When MgScSe<sub>2</sub>I [P2/m] is calculated with GW (G0W0@PBE), the calculated energy band gap is 2.37 eV.